Calculated properties

When LuIr2BeB [I4mm] is calculated with PBEsol, at 300 K with vibrations, the volume at 300 K with vibrations by PBEsol is 13.60 Å³ per atom. We ran a learned potential, harmonic, on a structure that the potential relaxed and DFT didn't on BiGaSe3 [Ama2] and found that its lowest optical phonon at Γ (negative if imaginary) by a learned potential is 15 cm⁻¹, its highest phonon at Γ without the LO shift by a learned potential is 281 cm⁻¹, its lowest phonon among the waves that double the cell (negative if imaginary) by a learned potential is -12 cm⁻¹, its most imaginary phonon (negative, or 0 if there is none) by a learned potential is -12 cm⁻¹ and its top of the phonon spectrum by a learned potential is 295 cm⁻¹. We ran PBEsol, fully quasi-harmonic on Ti₂BC [No. 164] and found that its mean linear thermal expansion at 300 K in the full quasi-harmonic approximation by PBEsol is 5.0 10⁻⁶/K. We ran r2SCAN on Rh₃Pb₂S₂ [No. 166] and found that its volume is 19.0 Å³/atom. We ran r2SCAN on KMoAsO6 [P312] and found that its energy of formation is -1.78 eV/atom. When Na₂Pd₄TlIn [No. 123] is calculated with r2SCAN, the energy of formation is -0.33 eV/atom. We ran r2SCAN on HgCdPb3 [I4mm] and found that its net moment is 0.00 μB/atom. When Tl2Sn2Te3 [R-3m] is calculated with HSE06 with spin-orbit coupling, the band gap by HSE06 with spin-orbit coupling is 0.00 eV, the inversion energy by HSE06 (negative if inverted) is 0.02 eV and the topological band gap by HSE06 is 0.00 eV. When As4SeS4 [C2/c] is calculated with r²SCAN+rVV10, the volume is 26.2 Å³/atom. We ran PBE on BaNiPbSn₃ [No. 63] and found that its energy of formation is -0.35 eV/atom. When InTaS₂ [No. 187] is calculated with r²SCAN+rVV10, for the best-conducting or the mean polarisation, the energy of the lowest plasmon for the best-conducting or the mean polarisation is 19.90 eV. When PtTiO₄ [No. 109] is calculated with PBEsol, the volume is 10.6 Å³/atom.